Computed values

Compound & Space group & System & Theory & Remark & Result \\
\hline
nickel monoxide & Fm-3m & - & revPBE & not the ground state & net magnetic moment 0.93 μB per atom \\
bismuth telluride iodide & P63mc & two-dimensional crystal, 2 layers thick & PBE+D3(BJ) & doubtful & electron affinity 3.82 eV \\
SnGeSTe & R3m & - & PET-OMAD-S (machine-learned potential) & - & formation energy -0.26 eV per atom \\
ordered PbS0.5Se0.5 & P4/mmm & (1 1 0) facet, 11.9 Å thick film & r2SCAN+rVV10 & - & electron affinity 3.18 eV \\
NbW2CrP2 & P4mm & (1 1 0) facet, 4.5 Å thick film & DFT-PBE & doubtful & calculated band gap 0.00 eV \\
zircon-type BNbO4 & - & (1 1 0) facet, 6.7 Å thick film & DFT-PBEsol & doubtful: it includes the strain energy of another functional's geometry & surface energy 1.58 J/m² \\
Sn2Si4CGe5 & P1 & substitutional bismuth impurity at the tin site (BiSn) (site 1 of 2), 1/4 substitution & DFT-r2SCAN & - & density of states within about 0.4 eV of the Fermi level 0.130 states/eV per atom \\
ordered Mg0.5Cd0.5Te & P-4m2 & substitutional sulfur impurity at the tellurium site (STe), 1/16 substitution & DFT-PBE & - & lattice constant a 4.613 Å; lattice constant c 6.488 Å; mean distance from the doped site to its 4 nearest neighbours 2.573 Å; change in volume per atom -2.259 % \\